Calculations on ordered Mg0.5Cd0.5O (#115) with LDA (remark: doubtful: it includes the strain energy of another functional's geometry) yield a mixing energy relative to CdO and MgO in the F-43m structure of -1.937 meV atom⁻¹. Calculations on ordered Mg0.75Cd0.25O (#215) with r2SCAN0 (remark: doubtful: it includes the strain energy of another functional's geometry) yield a mixing energy relative to CdO and MgO in the F-43m structure of 10.78 meV atom⁻¹.